DFT results

1. SiO$_2$ on the (110) surface of Si$_{0.75}$Ge$_{0.25}$ constrained in plane to the silicon lattice, Si dangling bond (backed by three Si, a centre of the Pb family) with added F (charge 0; 0.3 Å into the Si0.75Ge0.25 from the interface; nearest its centre are Si at 0.8 Å, F at 0.8 Å and Si at 2.7 Å) in a stack: PBEsol on HSE06 geometries (remark: atoms' shifts narrowly missed their lab check; one small model of the interface) defect-induced ΔE$_B$(Si 2p) (initial state, averaged over 2 atoms 4.4 Å from the defect center) 0.04 eV
2. HfO$_2$/SiO$_2$/(001) Si heterostructure, Si dangling bond (backed by two Si and one O) (charge 0; spin moment 1 μB; 0.6 Å into the Si from the Si/SiO2 interface at the channel's upper face; nearest its centre are Si at 0.0 Å, O at 1.7 Å and Si at 2.3 Å) in a stack: PBEsol on HSE06 geometries (remark: atoms' shifts narrowly missed their lab check; one small model of the interface) initial-state Si 2p XPS shift produced by the defect at a single atomic site 0.0 Å from its center 0.19 eV, initial-state O 1s XPS shift produced by the defect at a single atomic site 1.7 Å from its center 0.02 eV, defect-induced ΔE$_B$(Si 2p) (initial state, averaged over 2 atoms 2.3 Å from the defect center) 0.09 eV, initial-state O 1s XPS shift produced by the defect at a single atomic site 3.1 Å from its center 0.08 eV, initial-state Si 2p XPS shift produced by the defect at a single atomic site 3.1 Å from its center -0.03 eV, initial-state O 1s XPS shift produced by the defect at a single atomic site 3.4 Å from its center 0.04 eV